First-principles data

Q: What does PBEsol on rescaled RPBE geometries give for one hydrogen atom captured by a single vacancy in nickel (Fm-3m) (ferromagnetic, vacancies in equilibrium, under 1 bar of H2, if no compound forms) (remark: not checked against measurements)?
A: The log10 of the hydrogen solubility (atoms per host atom) at 100 °C is -18.5, the log10 of the hydrogen solubility (atoms per host atom) at 400 °C is -11.3 and the log10 of the hydrogen solubility (atoms per host atom) at 800 °C is -7.9.

Q: What does r²SCAN give for interstitial H in Rh (Fm-3m) (under 1 bar of H2, if no compound forms)?
A: The log10 of the hydrogen solubility (atoms per host atom) at 100 °C is -6.1, the log10 of the hydrogen solubility (atoms per host atom) at 400 °C is -4.8 and the log10 of the hydrogen solubility (atoms per host atom) at 800 °C is -4.1.